First-principles data

According to GGA-PBEsol, neutral V_Au in Co3Au (Pm-3m) (32 atoms/cell) has a mean density of states in a window of roughly ±0.4 eV centred on E_F of 1.158 states/eV per atom, an electron spin polarization in an energy window around E_F of -75.84 % and a largest on-site spin moment of 1.869 μB. At the GGA-PBE level, PdNiSi2 (Pmc2_1) shows a mean density of states in a window of roughly ±0.2 eV centred on E_F of 0.276 states/eV per atom. According to GGA-PBEsol, CuPdSn8 (C222) has a volume per atom of 23.4 Å^3/atom. According to GGA-PBE, As_Se (site 1 of 2) in Ge2SSe3 (C2) (16.7% As-doped) has a net spin magnetisation per cell of 1 μB and a largest on-site spin moment of 0.309 μB. At the r2SCAN+rVV10 level, I_Te (site 2 of 3) in W2SeTe3 (P3m1) (1 of 12 replaced) (remark: doubtful: it includes the strain energy of another functional's geometry) shows a substitution energy E_sub of 1.21 eV. At the r²SCAN level, neutral V_Mo in MoAl5 (P6_322) (supercell size: 48 atoms, chemical potential limit: Al-rich) shows a ΔE_f of 1.70 eV. According to GGA-PBEsol, neutral V_Cu in Cu2InAlO4 (P-3m1) (32 atoms/cell) has a calculated largest energy gap near the Fermi level of 1.162 eV and a calculated HOMO-LUMO energy gap ΔE_HL of 0.000 eV. According to r²SCAN, ZrTi3Co4Sb4 (P-43m) has a m_h* (harmonic average over directions) of 1.225 m_e and an enthalpy of mixing ΔH_mix from the F-43m end members TiCoSb and ZrCoSb of 15.28 meV/atom. According to vdW-DF-cx, a neutral Hf vacancy (site 1 of 2) in Hf2GeSiO8 (I-4) (24-atom cell, from the pure elements) (remark: doubtful: it includes the strain energy of another functional's geometry) has a ΔE_f of 17.03 eV. At the GGA-PBE level, a (11-20)-oriented WC-type niobium nitride surface (10.4 Å slab) shows an electron work function of 4.06 eV. Experiment gives NbN (phase not stated) a work function of 3.92 eV. According to GGA-PBEsol, a (1 1 0)-oriented zinc-blende SiGe surface (7.9-Å-thick slab passivated with hydrogen) has a surface energy γ relative to the bulk crystal and gas-phase H2 of 0.243 J/m^2. According to EAM (force field), a (0 1 0)-oriented CuAl3 surface (R-3m) (4.2 Å slab) has an E_surf of 1.23 J/m^2.